Computed values

| crystal | system | theory | remark | result |
|---|---|---|---|---|
| the aqueous cleavage of the Ge-H bond of GeH(GeH3)2-H (a cluster model of germanium) by HF2⁻ | no further explicit waters, etchant at 1 mol/L, direct path with no adduct | LC-ωPBE-D3(BJ)/SMD//B3LYP-D4 | this method missed its lab check; with so few waters the separated reactants lie too high, so the etchant seems too reactive | Gibbs free energy of the reactant complex relative to the separated reactants at 25 °C 26.5 kJ mol⁻¹; relative Gibbs free energy of the TS for Ge–F formation, Ge–H cleavage and H transfer at 25 °C (separated reactants = 0) 134.4 kJ mol⁻¹; G(product complex) − G(separated reactants) at 25 °C 33.4 kJ mol⁻¹ |
| H3O⁺-promoted acid hydrolysis of the Si-Br bond of the halogen-etched Si model cluster SiH2(SiH3)-Br in water | with 3 extra explicit water molecules and 1 M etchant, via an associative route | PBE0-D3(BJ)/SMD//B3LYP-D4 | this method missed its lab check; probably too high, as the hydronium must stay beside the bond | Gibbs free energy of the reactant complex relative to the separated reactants at 25 °C 35.3 kJ mol⁻¹; G(adduct intermediate) − G(separated reactants) at 25 °C 46.1 kJ mol⁻¹; ΔG(TS2, Si–Br cleavage + H transfer) vs. separated reactants at 25 °C 52.8 kJ mol⁻¹; G(product complex) − G(separated reactants) at 25 °C 44.8 kJ mol⁻¹ |